Calculated properties

GeHf2N in P6_3/mmc | r²SCAN+rVV10 | volume 15.0 Å³ per atom
In2AlAs3 in P63mc | PBEsol | volume 26.3 Å³ per atom